First-principles data

AM05 gives YB6 (Pm-3m) (at 7.5 GPa) a V/N of 9.3 Å^3/atom. DFT (PBEsol) predicts that delafossite AgInO2 (R-3m) (remark: doubtful: the gap is so narrow that the bands may be inverted) has a harmonic mean of the directional hole effective masses of 0.743 m_e. Measurements on CdS (phase not stated) find a band gap of 2.4 eV (bulk macrocrystals). HSE06 hybrid DFT gives NaCl-type CdS a calculated bandgap of 0.84 eV. DFT (PBEsol) gives TaMoN2 (Pmm2) a DOS within ~0.2 eV of E_F of 0.378 states/eV per atom, an average Fermi velocity of 4.528 10⁵ m/s, a shear modulus (VRH average) of 204.8 GPa, a Hill-averaged Young's modulus of 517.8 GPa, a direction-averaged ω_p of 4.799 eV and a direction-averaged resistivity scaling figure of merit (ρ_0λ) of 11.10 10⁻¹⁶ Ω m².